| Crystal | Space group | Case | Method | Remark | Result | observed |
|---|---|---|---|---|---|---|
| SiB | #160 | on the lattice of AlB | HISS | - | calculated electronic band gap 0.0 eV | - |
| ZnAu2Sc3 | #123 | - | hybrid DFT (HSE06) | - | bulk elastic modulus 98 GPa | - |
| Ga3In2NAs4 | #160 | - | DFT (r2SCAN) | - | softest optical mode frequency at q = 0 (negative if unstable) 36.89 cm^-1 | - |
| ordered InAl0.5Ga0.5Se3 | #1 | - | DFT (r2SCAN) | - | crystal density 4.824 g/cm³; mean nearest-neighbor separation 2.416 Å; cell parameter a 6.965 Å; b 6.981 Å; lattice parameter c 7.008 Å; average distance d_avg from Ga to the 4 nearest atoms 2.436 Å | - |
| Al | #139 | - | hybrid DFT (HSE06) | - | calculated electronic band gap 0.0 eV | Al (phase not stated): band gap = 0 eV (a metal, no gap) |
| Co4Sb3AsS4 | P1 | - | hybrid DFT (HSE06) | - | crystal density 6.993 g/cm³; mean nearest-neighbor separation 2.332 Å; cell parameter a 5.753 Å; b 5.761 Å; lattice parameter c 5.761 Å; average distance d_avg from As to the 4 nearest atoms 2.409 Å | - |
| SrAu2AlSn | Imm2 | - | PET-OMat-S (machine-learned potential) | - | bulk elastic modulus 59 GPa | - |
| Sb2AsP9 | P1 | - | rVV10 | - | softest optical mode frequency at q = 0 (negative if unstable) 55.85 cm^-1 | - |
| Sn2HgSe2Te | #156 | - | rev-vdW-DF2 | - | enthalpy of formation -0.3 eV/atom | - |
| TiTaMo2 | F-43m | - | PET-OMAD-S (machine-learned potential) | - | volume 16 A^3/atom | - |
| CoO | #36 | - | AM05 | - | net spin moment 0.0 Bohr magnetons per atom | - |
| VCdO3 | #63 | - | r2SCAN+D3(BJ)-ATM | - | conduction-band effective mass 0.88 m0 | - |
| YLaO2H2 | #115 | - | DFT (r2SCAN) | - | enthalpy of formation -2.4 eV/atom | - |
| InLa | #74 | - | DFT (PBEsol) | - | enthalpy of formation -0.5 eV/atom | - |
| Mg4STe3 | Amm2 | - | r2SCAN+rVV10 | - | volume 30 A^3/atom | - |
| HgHfTe2 | #156 | - | DFT (LDA) | doubtful: it includes the strain energy of another functional's geometry | enthalpy of formation -0.5 eV/atom | - |
| FeKO6Cl | #149 | - | hybrid DFT (HSE06) | - | calculated electronic band gap 3.1 eV | - |
| PtAgKF6 | #149 | - | DFT (r2SCAN) | - | crystal density 4.773 g/cm³; mean nearest-neighbor separation 2.082 Å; cell parameter a 5.994 Å; lattice parameter c 5.100 Å; mean distance d_avg of the 6 nearest atoms from the K site 2.668 Å | - |
| GaTlCu2Se4 | #121 | - | MACE-MPA-0+D3(BJ) (machine-learned potential) | without LO-TO splitting | top zone-centre optical mode 228 cm^-1 | - |
| K2HgSnSe4 | I-42m | at 2 GPa | LC-ωPBE | - | calculated electronic band gap 7.1 eV | K2HgSnSe4 (tetragonal) at ambient pressure: band gap = 2.01 eV |
| ZnHg3S2Te2 | R3m | - | PET-MAD-S 1.6 (machine-learned potential) | - | bulk elastic modulus 47 GPa | - |
| Al7MgBa2 | #115 | - | DFT (LDA) | doubtful | density of states N(E) averaged over approximately E_F ± 0.2 eV 0.281 states/eV per atom | - |
| NbAsP | C2/m | +1.2% shear strain between [001] and [010] | DFT (r2SCAN) | - | calculated electronic band gap 0.0 eV | - |
| Sn2TiSr3O9 | #164 | - | DFT (r2SCAN) | - | crystal density 5.943 g/cm³; mean nearest-neighbor separation 2.150 Å; cell parameter a 5.669 Å; lattice parameter c 6.948 Å; average distance d_avg from Sr to the 12 nearest atoms 2.836 Å | - |